Q: What does detailed balance with unit sticking on RPBE//rev-vdW-DF2 give for NiF2 on δ-Ni2Si(100), Ni-terminated, in the b < a < c axis setting (remark: the same calculation in rev-vdW-DF2 missed its lab check on binding energies; a pose with a barely broken bond is lower; some starts fell apart, so it may be short-lived)?
A: The desorption rate constant at 200 °C, log10(k/s⁻¹) is -4.1, the desorption rate constant at 300 °C, log10(k/s⁻¹) is -0.5 and the desorption rate constant at 400 °C, log10(k/s⁻¹) is 2.0.